DFT results

crystal  symmetry  system  theory  remark  result
gas-phase reaction AlH3 + NH3 → AlH2(NH2) + H2  -  -  PBE0-D3(BJ)  -  modulus of the imaginary harmonic frequency of the transition structure 1279 cm⁻¹; R_TS(N-H) for bond breaking 1.405 Å; R_TS(Al-H) for bond breaking 1.811 Å; length of the incipient H-H bond at the saddle point 1.004 Å; Al-N distance of the forming bond at the TS 1.900 Å
substrate-free film of 9 cation planes cut parallel to (100) from a halite-type AlN crystal (Fm-3m)  -  unpassivated  r2SCAN on r2SCAN+rVV10 geometries  not checked against measurements  surface energy σ (mean of both faces) 1.54 J/m2; ΔE vs. bulk WZ (P63mc) 504.4 meV per cation; energy of the crystal that it was cut from relative to the bulk wurtzite (P63mc) phase 331.0 meV per cation; magnitude of the vacuum potential step across the slab 0.00 eV
ZnTe  F-43m  antiphase boundary on (110), after sliding sideways from the ideal structure, with 2×10²⁰ free electrons per cm³  r²SCAN  -  excess volume per unit fault area, ΔV/A 0.142 Å
the reaction Ta(CH3O)3* → Ta(CH3O)2* + CH3O* on N-terminated ε-TaN(10-11)  -  -  optB88-vdW//rev-vdW-DF2  this method puts whole depositions too far uphill  energy change of the surface reaction, each species adsorbed on its own -0.39 eV